Simulation summary

1. MgYAl4 (space group P-3m1), (10-10) surface, 14.3 Å film: HSE06 (remark: doubtful: it includes the strain energy of another functional's geometry) surface energy per unit area 1.06 J m-2
2. CuZrF6 (space group C2/m), (001) surface, 12.4 Å film: r²SCAN surface energy per unit area 0.21 J m-2
3. 3R-Lu2CCl2, freestanding sheet, 2-layer stack: r2SCAN+D3(BJ) hole effective mass (harmonic mean over directions) 0.784 m₀
4. (010) Sc2S2Te surface (space group #71), 10.1 Å thick film: HSE06 theoretical min. direct gap 2.232 eV
5. Ta2HfTe6 (space group #12), freestanding sheet, 1-layer: optPBE-vdW electronic density of states near the Fermi level (within about 0.2 eV) 0.681 states/eV per atom
6. V15Rh (space group Pm-3m), W substituting for V (site 4 of 4), 1 in 30: HSE06 (remark: doubtful: the cells may differ in a second way, such as a distortion that only some of them made, so their differences needn't come from the stated change) energy of substitution -0.22 eV
7. Ir3S8 (space group #148), P_S center (4-fold site), 1 out of 24: r²SCAN electronic density of states near the Fermi level (within about 0.4 eV) 0.085 states/eV per atom
8. (110) Cu2YLa surface (space group #225), 9.9 Å thick film: r²SCAN surface energy per unit area 0.93 J m-2
9. Pt2NiSi4 (space group R-3m): HSE06 electronic density of states near the Fermi level (within about 0.2 eV) 0.266 states/eV per atom
10. MnTeMoO6 (space group #18), freestanding sheet, 1-layer: HSE06 (remark: not the ground state) theoretical band-gap energy 2.99 eV
11. In4AgMg5 (space group #123): PBEsol incompressibility 48 GPa
12. Ti2ZnAl (space group P4/mmm), (110) surface, 3.9 Å film: PBEsol electron work function 3.83 eV